Simulation summary

Bi2V3S6 [P63/mcm, No. 193] was studied in DFT (r2SCAN), where its logarithmic derivative of the magnetic moment with respect to volume equals 5.56 and its bulk modulus −V(∂P/∂V) equals 55.8 GPa.
Fe4Pt [I4/m, No. 87] was studied in DFT (r2SCAN), where its logarithmic derivative of the magnetic moment with respect to volume equals 0.40 and its bulk modulus −V(∂P/∂V) equals 198 GPa.
Within DFT (r2SCAN), Ca8Mn3N8 [C2/m, No. 12] is found to have a logarithmic derivative of the magnetic moment with respect to volume of 0.30 and a bulk modulus −V(∂P/∂V) of 77.7 GPa.
Within DFT (r2SCAN), Mn2Ni [I41/amd, No. 141] is found to have a logarithmic derivative of the magnetic moment with respect to volume of 0.72 and a bulk modulus −V(∂P/∂V) of 121 GPa.
Within DFT (r2SCAN), Ca2MnCrN4 [Pmmn, No. 59] is found to have a logarithmic derivative of the magnetic moment with respect to volume of 0.37 and a bulk modulus −V(∂P/∂V) of 113 GPa.
Within r2SCAN+rVV10, VSb3Se8 [R-3m, No. 166] is found to have a logarithmic derivative of the magnetic moment with respect to volume of 0.12 and a bulk modulus −V(∂P/∂V) of 26.4 GPa.
Within DFT (r2SCAN), Sr3SbO6 [R-3, No. 148] is found to have a logarithmic derivative of the magnetic moment with respect to volume of 0.14 and a bulk modulus −V(∂P/∂V) of 92.0 GPa.
Within DFT (r2SCAN), PrFe4B4 [P42/n, No. 86] (remark: 4f moments left out) is found to have a logarithmic derivative of the magnetic moment with respect to volume of 2.35 and a bulk modulus −V(∂P/∂V) of 156 GPa.